crystal & space group & case & theory & result \\
\hline
Al4SiO8 & C2/m & interstitial hydrogen atom (H_i), growth conditions giving the lowest defect formation energy & r²SCAN with HSE06 band edges & E_f(q = +1, E_F = E_VBM) -1.72 eV; E_f(q = 0, E_F = E_VBM) 3.28 eV; E_f(q = -1, E_F = E_VBM) 6.66 eV \\
AgBiS2 (silver bismuth disulfide) & R-3m & lead on the bismuth site (PbBi) & hybrid DFT (HSE06) & (0/−) thermodynamic transition level above the valence band edge 0.00 eV; (0/−) thermodynamic transition level below the conduction band edge 1.11 eV \\
InAlSb2 & I-42d & silicon on the aluminum site (SiAl) & DD-RSH-CAM & (+/0) thermodynamic transition level above the valence band edge 1.42 eV; (+/0) thermodynamic transition level below the conduction band edge 0.00 eV \\
monoclinic barium orthotitanate & - & niobium on the titanium site (NbTi) & r²SCAN with HSE06 band edges & no. of unpaired e⁻ (charge +1) 0.00; no. of unpaired e⁻ (charge 0) 1; no. of unpaired e⁻ (charge -1) 0.00; no. of unpaired e⁻ (charge -2) 1 \\
Lu0.625Sc0.375VO4 & I41/amd & random alloy & hybrid DFT (HSE06) & theoretical E_g 4.34 eV \\
Ti2NbC2 & C2/c & (101) surface plane, top layer Ti2NbC2, then Ti2NbC2 & DFT (r2SCAN) & surface energy γ 3.33 J m⁻² \\
Sr6AuN & C2/m & - & r²SCAN+rVV10 & layer height h from lowest to highest nucleus 3.68 angstrom; interlayer distance in the bulk crystal 6.24 angstrom; shortest distance between atoms in adjacent layers 4.39 angstrom \\
wurtzite boron phosphide & P63mc & neutral phosphorus vacancy (VP), P-rich limit & DFT (r2SCAN) & formation energy before geometry optimization 6.34 eV; change in net magnetic moment 1 μB \\